Simulation summary

When oxygen vacancy, amorphous InGaZnO4, 270 K/ps cooling (number of atoms: 168, sample index: 4) is calculated with r²SCAN + transition-state theory (remark: a learned potential made the glass; not checked against measurements; corrected for the glass's own relaxation), the log D (base 10, D in cm²/s) for the +2 charge state at 100 °C is -25.7, the log D (base 10, D in cm²/s) for the +2 charge state at 200 °C is -20.5, the log D (base 10, D in cm²/s) for the +2 charge state at 300 °C is -17.2 and the log D (base 10, D in cm²/s) for the +2 charge state at 400 °C is -14.8.
We ran RPBE-D3//r²SCAN+rVV10 on In(acac)3 adsorbed on α-cristobalite SiO2(101) with 4.9 single silanols per nm² (molecular adsorbate, areal density 0.61 nm⁻²) (remark: the same calculation in r2SCAN+rVV10 missed its lab check) and found that its binding energy to the surface (negative if bound) is -1.33 eV.